DFT results

CaTlO6I (space group P312, No. 149) by SevenNet-0+D3(BJ) (machine-learned potential) -> lowest optical phonon frequency at Γ (imaginary shown as negative) 51.53 cm⁻¹
Ti2CSi (space group P6_3/mmc, No. 194), +0.5% biaxial strain in the (0001) plane by HSE06 -> lowest optical phonon frequency at Γ (imaginary shown as negative) 122.8 cm⁻¹